{"compound": "hydrogen interstitial (H_i) in amorphous In-Ge oxide with In:Ge = 5:1", "system": "site mean", "method": "HSE", "remark": "a learned potential made the glass; probably too shallow; leaves out levels buried in the valence band, so may be too shallow", "filled Kohn-Sham level of H relative to the conduction band minimum, charge -1 [eV]": -1.74}
{"compound": "hydrogen interstitial (H_i) in amorphous In-Hf oxide with In:Hf = 5:1", "system": "site mean", "method": "HSE06 (relaxed in HSE06)", "remark": "a learned potential made the glass; probably too shallow; leaves out levels buried in the valence band, so may be too shallow", "filled Kohn-Sham level of H relative to the conduction band minimum, charge -1 [eV]": -2.08}